Simulation summary

gaseous BH(NHMe)2 (name: bis(methylamino)borane) was studied in G0W0@ωB97X-D3(BJ)//ωB97X-D3(BJ) (remark: not checked against measurements), where its EB of occupied level 11 (numbered from the HOMO, degenerate levels grouped) equals 21.9 eV, its EB of occupied level 12 (numbered from the HOMO, degenerate levels grouped) equals 22.1 eV, its EB of occupied level 13 (numbered from the HOMO, degenerate levels grouped) equals 27.1 eV and its EB of occupied level 14 (numbered from the HOMO, degenerate levels grouped) equals 27.8 eV.